Computed values

Within r2SCAN with semicore states, an O atom (bonded to 2 Ga and 1 Zn at 1.81 to 2.02 Å) in amorphous oxide of Ga and Zn in the atomic ratio 2:1 (quenched structure 3, no defects) (remark: such values missed their lab check; a learned potential made the glass) is found to have a ¹⁷O quadrupole coupling constant (C_Q) of 5.14 MHz.

Within DD-r2SCAN, the zinc–silicon complex (ZnGa–SiGa) in InGaZnO4 (indium gallium zinc oxide) [P2/m, No. 10] (ordered cation arrangement, net magnetization 1 μB (q = +1), 0 μB (q = 0)) is found to have an offset ΔQ of the potential energy curve minima for charge states +1 and 0 of 3.19 amu^½ Å and a maximum atomic displacement between charge states +1 and 0 of 0.17 angstrom.

A palladium-for-titanium substitution (PdTi) in tetragonal strontium titanium trioxide (charge -2, spin 1, about Ci symmetry, nucleus: Ti with 6 O at 1.80 to 2.02 Å, 3.9 Å from the atom with the most spin, mean of 4 alike) was studied in r2SCAN on HSE06 geometries (remark: some of the distortion may be the host's own), where its N↑ − N↓ in the atom's Voronoi cell equals 0.028 electrons.

the second intermediate in the aqueous cleavage of the Si-N bond of Si(NHSiH3)2F-NHSiH3 (a cluster model of silicon nitride) by water (helped by acetic acid) (3 further explicit waters, etchant at 1 mol/L, associative path; at this point: adduct) was studied in B3LYP-D4/C-PCM, where its Si–N_LG distance (LG: leaving group) equals 1.859 angstrom, its new Si–O bond length equals 1.851 angstrom and its ∠(new ligand–central atom–leaving group) equals 89 degrees.

The reaction NH2* + N2H4 → NHNH2* + NH3 (surface group's replacement) on GaN(10-10) with Ga-NH2 and N-H surface groups, one on each top Ga and N atom (surface cell area 0.99 nm²) was studied in transition-state theory on HSE06-D3(BJ)//r2SCAN+rVV10 (remark: not checked against measurements; a lower path may exist), where its decadic logarithm of the rate per available site in 1/s, from the gas phase over the barrier, at 1 Torr and 100 °C equals -16.9, its decadic logarithm of the rate per available site in 1/s, from the gas phase over the barrier, at 1 Torr and 200 °C equals -13.1, its decadic logarithm of the rate per available site in 1/s, from the gas phase over the barrier, at 1 Torr and 300 °C equals -10.6, its decadic logarithm of the rate per available site in 1/s, from the gas phase over the barrier, at 1 Torr and 400 °C equals -8.8, its log10 of the rate coefficient in s⁻¹ for crossing the barrier out of the adsorbed state at 100 °C equals -12.7 and its log10 of the rate coefficient in s⁻¹ for crossing the barrier out of the adsorbed state at 200 °C equals -7.4.

Within optB86b-vdW on r2SCAN geometries, a titanium-for-aluminum substitution (TiAl) in PtAl2 (platinum dialuminide) [Fm-3m, No. 225] (remark: not checked against measurements) is found to have a solution energy of Ti relative to bulk Ti and bulk Al of 0.51 eV.

Within r²SCAN, Li at an Ni site in a-Ni55W45 (sample mean, one value per site) (remark: not checked against measurements; a learned potential made the glass) is found to have a formation energy of the substitutional atom, bulk Li and Ni references of 0.86 eV.

Substitutional platinum (PtGe) in Ge (germanium) (at the measured lattice, charge +1, spin 1/2, about C3v symmetry, nucleus: Ge with 4 Ge at 2.45 Å, 6.14 Å from the atom with the most spin, mean of 3 alike) was studied in DD-PBE0 on HSE06 geometries (remark: sensitive to the k-mesh; rough, as it's sensitive to the k-mesh; the isotropic part lacks core polarization), where its isotropic hyperfine coupling A_iso of the ⁷³Ge nucleus equals -16.4 MHz and its anisotropic ⁷³Ge hyperfine coupling constant b (A∥ = a + 2b) equals -1.19 MHz.

Within HSE06 on r2SCAN geometries, an O atom (bonded to 4 Zn; 3.98 Å from the defect) at an O vacancy holding one H (charge +1; as H on metal; the missing O was bonded to 1 Ga and 2 Zn; nearest metals Zn at 1.8 Å, Ga at 1.8 Å, Ga at 2.8 Å, Zn at 2.9 Å and Zn at 3.4 Å) in amorphous phase of In-Ga-Zn-O with 1:3:6 cation stoichiometry (remark: such values missed their lab check; a learned potential made the glass) is found to have a ¹⁷O quadrupole coupling constant (C_Q) of 2.82 MHz.

Within GGA-PBEsol, diffusion of B along the fcc Ir Σ5 (310)[001] symmetric tilt GB (remark: the same calculation in r2SCAN missed its lab check) is found to have a substitutional B energy relative to the most stable B site there of 1.31 eV and an energy of B in the interstitial position above its ground-state configuration there of 0.00 eV.

Within r2SCAN+rVV10//rev-vdW-DF2, cyclo[CH2CH2CH2CH2CH2]* → cyclo[CH2CH2CH2CH2CH]* + H* on Al/Ru-terminated RuAl(110) (remark: not checked against measurements; the slab's lower magnetic state isn't used) is found to have an energy change of the surface reaction, each species adsorbed on its own of -0.40 eV.

Within CCSD(T) with measured sublimation enthalpies, the reaction MoO2Cl2(g) + 4 CH3OH(g) → Mo(s) + 4 CO(g) + 5 H2(g) + 2 HCl(g) + 2 H2O(g) is found to have a ΔH(298 K) of reaction of 3.08 eV.